Computed values

GGA-PBEsol gives a nanosheet of InSbTe3 a unit-cell parameter a of 4.227 Å and an out-of-plane distance between the outermost atoms of 7.059 Å. r2SCAN meta-GGA gives Pb substituting for As in PtAs2 [Pa-3] (1 in 16) a unit-cell parameter a of 6.060 Å, an average distance from the dopant site to its 4 nearest neighbors of 2.644 Å and a volume change per atom of 2.603 %.